Computed values

seifertite (SiO2) in Pbcn / PBEsol / frequency of the highest optical mode at Γ in the computed cell 901.8 cm⁻¹